Calculated properties

Q: What does PET-OMat-S (machine-learned potential) give for ordered MgS0.5Se0.5 (space group R-3m) (-2.4% (11-20) biaxial strain)?
A: The lowest zone-centre optic mode frequency (negative when imaginary) is 131.6 cm⁻¹.

Q: What does LDA give for ordered Hg0.5Zn0.5S (space group P3m1) (-3.6% (0001) biaxial strain)?
A: The volume is 21 Å³/atom.

Q: What does PBEsol give for ordered GaP0.5As0.5 (space group Pmn2_1) (ε_biax = +2% in the (001) plane, all other strains zero) (remark: doubtful)?
A: The static k value is 15.

Task: estimate the PBE+D3(BJ) result for Ga2TeSe (space group P-6m2) (at 3 GPa).
Answer: a 3.866 Å, lattice parameter c 15.51 Å, density 5.723 g/cm³, mean NN distance 2.478 Å, d_min(Se–first shell) 2.494 Å and maximum first-shell bond length around selenium 2.494 Å

Q: What does PBEsol give for an atomically thin sheet of InTe (using the InSe cell parameters)?
A: The ionization energy is 5.0 eV.

Q: What does LDA give for TiMgO3 (space group P4mm) (under 10 GPa)?
A: The a is 3.632 Å, the lattice parameter c is 4.032 Å, the density is 3.752 g/cm³, the mean NN distance is 1.852 Å, the d_min(Ti–first shell) is 1.727 Å and the maximum first-shell bond length around titanium is 1.727 Å.
Experimentally, TiMgO3 (geikielite, ilmenite type, R-3) at ambient pressure has a density of 3.896 g/cm³ (299 K, X-ray diffraction).

Q: What does LDA give for WTiO4 (space group Cmmm) (+0.75% uniaxial strain along [001])?
A: The N(EF) is 0.559 states/eV per atom, the elastic strain energy is 0.527 meV/atom and the uniaxial stress (+ tensile, − compressive) is 2.274 GPa.

Q: What does rev-vdW-DF2 give for W2MoGe3Si3 (space group Cm) (+1.5% biaxial strain in the (001) plane, other dimensions held)?
A: The electronic density of states near the Fermi level (within about 0.2 eV) is 0.172 states/eV per atom.